First-principles data

compound	system	theory	remark	IR intensity gain per cell, expressed as a single line of equal peak height [km/mol]
alpha-cristobalite SiO2 (101) surface carrying 4.9 × 10¹⁴ single silanols/cm²	gain peak (mostly the symmetric C-H stretch of CH3 bonded to C) in the infrared difference spectrum (after less before, reacting groups only, field normal to the surface, 20 cm-1 line width) of the step O-HfCl3* + tBuOH → O-HfCl2(OtBu)* + HCl (earlier: HfCl4 binds at O-H and loses Cl as HCl), 1.6 nm² cell	r2SCAN+rVV10	not checked against measurements; the product may have lower forms	3.4